GGA-PBEsol gives NaHgSb (space group P63/mmc) a compression modulus of 27 GPa.
r²SCAN gives cubic Nb4CN3 (space group Pm-3m) a compression modulus of 322 GPa.
SevenNet-l3i5+D3(BJ) (machine-learned potential) predicts that rhombohedral Li8GeO6 (space group R-3) has a compression modulus of 103 GPa.
GGA-PBEsol predicts that rhombohedral InP (space group R-3m) has a compression modulus of 59 GPa. When InP (zincblende, F-43m) is measured, the bulk modulus is 72.3 GPa (300 K, derived from measured elastic stiffnesses).
GFN1-xTB (tight binding) predicts that monoclinic InGa3Al2P6 (space group Cm) has a compression modulus of 71 GPa.
GGA-PBE gives hexagonal InGa2P3 (space group P6_3mc) a compression modulus of 69 GPa.
GGA-PBE gives orthorhombic TiTaAl2 (space group Pmmm) a compression modulus of 137 GPa.
PET-OMAD-S (machine-learned potential) predicts that trigonal InAlP2 (space group P3m1) has a compression modulus of 73 GPa.
MACE-MPA-0 (machine-learned potential) predicts that orthorhombic Fe2CoPt (space group Amm2) has a compression modulus of 196 GPa.
GGA-PBEsol predicts that orthorhombic GaAlB2N4 (space group Amm2) has a compression modulus of 267 GPa.
PET-OMat-S (machine-learned potential) gives orthorhombic MnFePtNi5 (space group Immm) a compression modulus of 179 GPa.
MACE-MPA-0 (machine-learned potential) gives monoclinic Ag2PdSn (space group Pm) a compression modulus of 78 GPa.
GGA-PBE predicts that monoclinic Al4PAs2Sb (space group Cm) has a compression modulus of 65 GPa.
Stillinger-Weber (force field) gives trigonal ZnHg5Te6 (space group P31m) a compression modulus of 44 GPa.
GGA-PBE gives tetragonal CoPtAgAl (space group P4mm) a compression modulus of 131 GPa.
LDA gives cubic GaAlO3 (space group Pm-3m) a compression modulus of 189 GPa.